First-principles data

optB88-vdW predicts that Sc5SiS5 (C2/m, monoclinic) has a density of states within about 0.4 eV of the Fermi level of 0.231 states/eV per atom.
DFT (r2SCAN) gives the (100) TeSe5 surface (C2, monoclinic) (thickness t = 5.3 Å) an electron affinity of 5.41 eV.
DFT (PBEsol) predicts that Mg substituting for Ti in Ti2CrPt2CuAl2 (P-4m2) (1 in 8) has a density of states within about 0.4 eV of the Fermi level of 0.576 states/eV per atom.
DFT (r2SCAN) predicts that In at the Al position in L21 TiMn2Al (1/8 substitution) (remark: doubtful) has a substitution energy of 0.75 eV.